Computed values

| Compound | Space group | Method | Average distance d_avg from Li to the 2 nearest atoms [angstrom] |
|---|---|---|---|
| orthorhombic ordered Na₁.₅Li₁.₅H₂At | C222 | r²SCAN | 2.041 |